Simulation summary

Compound, Symmetry, System, Functional, Electron work function [eV]
NbTe2, P63/mmc, "sheet, 3 layers", r²SCAN, 4.7
Sc3GeN, P4/mbm, "(100) surface, 6.1 Å film", r2SCAN+SOC, 2.8
ScTi2Co3, P4/mmm, "(110) surface, 8.4 Å film", GGA-PBEsol, 4.1
WPd₃, -, "(100) surface slab, ~9 Å thick ({0001} of the parent hexagonal lattice), outermost Pd replaced by Au", HSE12s, 5.2